DFT results

DFT (r2SCAN) run on ilmenite-type ZnTiO3 (R-3) finished: mass density = 5.20 g/cm3, formation energy with respect to competing phases = 9 meV atom⁻¹, crystal binding energy relative to isolated atoms = 5.59 eV atom⁻¹; vs expt.: density 5.12 g/cm³ (298 K)
hybrid DFT (HSE06) run on rhombohedral Gd8H3K8N3O13 (R-3m) finished: theoretical VBM–CBM gap = 3.86 eV
hybrid DFT (HSE06) run on rhombohedral perovskite HgO3Ti (R-3c) finished: theoretical smallest direct gap = 2.86 eV, mass density = 8.71 g/cm3, formation energy with respect to competing phases = 102 meV atom⁻¹
DFT (r2SCAN) run on tetragonal CaLa4Te4 (I4/m) finished: net spin moment = 0.00 μB per atom